Computed values

r2SCAN ΔSCF on r2SCAN+rVV10 geometries gives a Cl atom (bonded to Nb) of intact adsorbed NbCl5 on bare (111)-oriented rhodium surface (adsorbed at an areal density of 1.01/nm²) (remark: not checked against measurements; at best metastable, as a reacted form is lower) an initial-state part of the Cl 2p3/2 shift (relative to Cl bonded to Nb in gaseous NbCl5, a mean over 5 such atoms, after adding the adsorbate-free surface's work function) of -1.30 eV. r2SCAN ΔSCF on r2SCAN+rVV10 geometries gives a Cl atom (in Cl3Si; bonded to Si; one of 3 alike) of reacted SiCl4 (split into Cl3Si (on O) and Cl (on La)) on hydroxylated hexagonal La2O3(0001), with 10.0 OH per nm² (coverage 0.83 per nm²) (remark: not checked against measurements; one of several forms of this termination; the surface is metastable, as it has a lower form; other products may be lower) an initial-state contribution to the chlorine 2p3/2 chemical shift from chlorine bonded to silicon in SiCl4 vapour of -1.86 eV.